DFT results

Compound  Case  Functional  Remark  Gain of s electrons in the atom's sphere (relative to the same atom without the defect)
non-crystalline InGaZnO4  In atom (with a share of the trapped electrons; neighbours O at 2.32, 2.37 and 2.51 Å; nearest metal Zn at 3.05 Å; 3.56 Å from the defect) at interstitial H (charge -1; as a hydroxyl; nearest metals Ga at 2.4 Å, In at 2.6 Å, Ga at 2.7 Å, Zn at 2.8 Å and In at 3.3 Å)  r2SCAN  a learned potential made the glass; it may ionize in a larger cell; metals trap two of the electrons, and in HSE06 such forms are almost never as stable as charge +1  0.41